Calculated properties

- heavily doped SiGe (F-43m) with 0.926% substitution of Si by Sb ([Sb] = 2.2×10²⁰ cm⁻³), ordered alloy supercell, periodic charge-neutral doping, pristine r2SCAN lattice constants, SOC not included: LAK on r²SCAN geometries (remark: the same calculation in HSE06 missed its lab check) computed electron-induced band gap change in the pristine host (jellium model, equal carrier density) -0.001 eV, electron effective mass from the plasma frequency (undoped host in jellium, same n) 0.319 m_0, bare free-carrier plasmon energy of the impurity-free host with the same number of added electrons in jellium 0.968 eV
- Sn-doped InGaZnO4 (R3m, 25% of In sites substituted, 3.1×10²¹ cm⁻³), gallium and zinc occupying different crystal layers, neutral dopant superlattice, r2SCAN cell parameters of the undoped host, SOC excluded: HSE06 on r²SCAN geometries (remark: this method missed its lab check) computed electron-induced band gap change in the pristine host (jellium model, equal carrier density) -0.244 eV, optical band gap widening (undoped host, same electron concentration, jellium background) 1.878 eV, electron effective mass from the plasma frequency (undoped host in jellium, same n) 0.610 m_0, bare free-carrier plasmon energy of the impurity-free host with the same number of added electrons in jellium 2.63 eV
- crystalline InGaZnO4 (R3m) containing 4.9×10²⁰ cm⁻³ of substitutional Si on 4% of the In positions, gallium and zinc occupying different crystal layers, neutral dopant superlattice, r2SCAN cell parameters of the undoped host, SOC excluded: TASK on r²SCAN geometries (remark: the same calculation in HSE06 missed its lab check) computed electron-induced band gap change in the pristine host (jellium model, equal carrier density) -0.011 eV, optical band gap widening (undoped host, same electron concentration, jellium background) 0.714 eV, electron effective mass from the plasma frequency (undoped host in jellium, same n) 0.367 m_0, bare free-carrier plasmon energy of the impurity-free host with the same number of added electrons in jellium 1.36 eV
- F-doped In2O3 (Ia-3, 4.17% of O sites substituted, 1.9×10²¹ cm⁻³), neutral dopants arranged periodically, fixed undoped r2SCAN cell, without spin-orbit interaction: DFT (r2SCAN) (remark: the same calculation in HSE06 missed its lab check) computed electron-induced band gap change in the pristine host (jellium model, equal carrier density) -0.041 eV, optical band gap widening (undoped host, same electron concentration, jellium background) 1.685 eV, electron effective mass from the plasma frequency (undoped host in jellium, same n) 0.462 m_0, bare free-carrier plasmon energy of the impurity-free host with the same number of added electrons in jellium 2.39 eV
- 2H-MoSe2 (P63/mmc) substitutionally doped with niobium to 3.2×10²⁰ cm⁻³ (2% of the molybdenum sites), bulk layered structure, periodically repeated neutral impurities, r2SCAN+rVV10 lattice of the pure host, spin-orbit coupling not included: TASK on r²SCAN+rVV10 geometries (remark: the same calculation in HSE06 missed its lab check) computed bandgap shift of the undoped host with the same number of holes and a uniform compensating background 0.003 eV, optical effective mass of the undoped host with the same number of holes in a jellium background 0.911 m_0, unscreened free-carrier plasma energy of the dopant-free host under p-type jellium doping to the same carrier concentration 0.699 eV
- Sb-doped ZnO (P63mc, 6.25% of Zn sites substituted, 2.6×10²¹ cm⁻³), periodic array of neutral dopants, at the undoped r2SCAN lattice, site symmetry 1, no spin-orbit coupling: LAK on r²SCAN geometries (remark: the same calculation in HSE06 missed its lab check; another form is close in energy, and other methods may prefer it) computed electron-induced band gap change in the pristine host (jellium model, equal carrier density) -0.026 eV, optical band gap widening (undoped host, same electron concentration, jellium background) 1.948 eV, electron effective mass from the plasma frequency (undoped host in jellium, same n) 0.579 m_0, bare free-carrier plasmon energy of the impurity-free host with the same number of added electrons in jellium 2.51 eV
- heavily doped InAs (F-43m) with 3.12% substitution of As by S ([S] = 5.6×10²⁰ cm⁻³), periodic dopant array, charge state q = 0, cell fixed to the undoped r2SCAN+rVV10 lattice, no SOC: DFT (r2SCAN) (remark: the same calculation in HSE06 missed its lab check) computed electron-induced band gap change in the pristine host (jellium model, equal carrier density) -0.008 eV
- In2O3 (Ia-3) with Cl on 2.08% of the O sites (9.5×10²⁰ cm⁻³), periodic array of neutral dopants, at the undoped r2SCAN lattice, no spin-orbit coupling: TASK on r²SCAN geometries (remark: the same calculation in HSE06 missed its lab check) computed electron-induced band gap change in the pristine host (jellium model, equal carrier density) -0.053 eV, optical band gap widening (undoped host, same electron concentration, jellium background) 1.084 eV, electron effective mass from the plasma frequency (undoped host in jellium, same n) 0.395 m_0, bare free-carrier plasmon energy of the impurity-free host with the same number of added electrons in jellium 1.83 eV
- 4H polytype of SiC (P6₃mc) with phosphorus substituted for 2.78% of its carbon atoms (1.3×10²¹ dopants per cm³), dopants: neutral and periodic, site: hexagonal, neighbors: 4 Si, lattice: undoped r2SCAN, site symmetry: 3m, SOC: off: TASK on r²SCAN geometries (remark: the same calculation in HSE06 missed its lab check; another form is close in energy, and other methods may prefer it) computed electron-induced band gap change in the pristine host (jellium model, equal carrier density) -0.035 eV, electron effective mass from the plasma frequency (undoped host in jellium, same n) 0.427 m_0, bare free-carrier plasmon energy of the impurity-free host with the same number of added electrons in jellium 2.08 eV
- 2H-MoSe2 (P63/mmc) substitutionally doped with vanadium to 3.2×10²⁰ cm⁻³ (2% of the molybdenum sites), bulk layered structure, periodically repeated neutral impurities, r2SCAN+rVV10 lattice of the pure host, spin-orbit coupling not included: TASK on r²SCAN+rVV10 geometries (remark: the same calculation in HSE06 missed its lab check) computed bandgap shift of the undoped host with the same number of holes and a uniform compensating background 0.003 eV, optical effective mass of the undoped host with the same number of holes in a jellium background 0.911 m_0, unscreened free-carrier plasma energy of the dopant-free host under p-type jellium doping to the same carrier concentration 0.699 eV
- crystalline InGaZnO4 (R3m) containing 7.7×10²⁰ cm⁻³ of substitutional Hf on 6.25% of the In positions, crystal with Ga and Zn in separate layers, periodic array of neutral dopants, at the undoped r2SCAN lattice, site symmetry 3m, no spin-orbit coupling: TASK on r²SCAN geometries (remark: the same calculation in HSE06 missed its lab check; another form is close in energy, and other methods may prefer it) computed electron-induced band gap change in the pristine host (jellium model, equal carrier density) -0.023 eV, optical band gap widening (undoped host, same electron concentration, jellium background) 0.906 eV, electron effective mass from the plasma frequency (undoped host in jellium, same n) 0.399 m_0, bare free-carrier plasmon energy of the impurity-free host with the same number of added electrons in jellium 1.63 eV
- GaN (P63mc) with Si on 2.78% of the Ga sites (1.2×10²¹ cm⁻³), periodic array of neutral dopants, at the undoped r2SCAN lattice, no spin-orbit coupling: LAK on r²SCAN geometries (remark: the same calculation in HSE06 missed its lab check) computed electron-induced band gap change in the pristine host (jellium model, equal carrier density) -0.022 eV, optical band gap widening (undoped host, same electron concentration, jellium background) 1.471 eV, electron effective mass from the plasma frequency (undoped host in jellium, same n) 0.459 m_0, bare free-carrier plasmon energy of the impurity-free host with the same number of added electrons in jellium 1.91 eV
- heavily doped InAs (F-43m) with 3.7% substitution of In by Be ([Be] = 6.6×10²⁰ cm⁻³), periodic dopant array, charge state q = 0, cell fixed to the undoped r2SCAN+rVV10 lattice, no SOC: TASK on r²SCAN geometries (remark: the same calculation in HSE06 missed its lab check) computed bandgap shift of the undoped host with the same number of holes and a uniform compensating background 0.014 eV, upward shift of the absorption onset energy (pristine host, same hole density, uniform neutralising background) 0.416 eV, optical effective mass of the undoped host with the same number of holes in a jellium background 0.467 m_0, unscreened free-carrier plasma energy of the dopant-free host under p-type jellium doping to the same carrier concentration 1.39 eV
- heavily doped SiGe (F-43m) with 1.56% substitution of Si by B ([B] = 3.7×10²⁰ cm⁻³), ordered alloy supercell, periodic charge-neutral doping, pristine r2SCAN lattice constants, SOC not included: LAK on r²SCAN geometries (remark: the same calculation in HSE06 missed its lab check) computed bandgap shift of the undoped host with the same number of holes and a uniform compensating background 0.007 eV, optical effective mass of the undoped host with the same number of holes in a jellium background 0.314 m_0, unscreened free-carrier plasma energy of the dopant-free host under p-type jellium doping to the same carrier concentration 1.27 eV
- sulfur-doped P6₃mc GaN with 2.08% substitution on the nitrogen sublattice (9.2×10²⁰ dopant atoms/cm³), neutral dopants arranged periodically, fixed undoped r2SCAN cell, without spin-orbit interaction: TASK on r²SCAN geometries (remark: the same calculation in HSE06 missed its lab check) computed electron-induced band gap change in the pristine host (jellium model, equal carrier density) -0.034 eV, optical band gap widening (undoped host, same electron concentration, jellium background) 1.285 eV, electron effective mass from the plasma frequency (undoped host in jellium, same n) 0.405 m_0, bare free-carrier plasmon energy of the impurity-free host with the same number of added electrons in jellium 1.76 eV
- heavily doped GaAs (F-43m) with 3.12% substitution of Ga by Be ([Be] = 6.9×10²⁰ cm⁻³), neutral dopants arranged periodically, fixed undoped r2SCAN cell, without spin-orbit interaction: TASK on r²SCAN geometries (remark: the same calculation in HSE06 missed its lab check) computed bandgap shift of the undoped host with the same number of holes and a uniform compensating background 0.009 eV, upward shift of the absorption onset energy (pristine host, same hole density, uniform neutralising background) 0.429 eV, optical effective mass of the undoped host with the same number of holes in a jellium background 0.402 m_0, unscreened free-carrier plasma energy of the dopant-free host under p-type jellium doping to the same carrier concentration 1.54 eV